First-principles data

r2SCAN run on Li3RhPa2Se6 (space group No. 12) finished: calculated insulating-spin bandgap = 1.20 eV